Simulation summary

rev-vdW-DF2 predicts that an ordered monolayer of the phosphonic acid C8H19O3P (R-PO(OH)2 → RPO3* + H2, R = octyl) on bare RuAl(110) (remark: this kind of calculation missed its lab check; r2SCAN+rVV10's magnetism here may be an artefact; at one density or more, the molecules pull a cation off the surface, and may etch it) has a surface density that minimises the energy per molecule, of the two values 3.19 and 3.99 of 3.19 molecules/nm².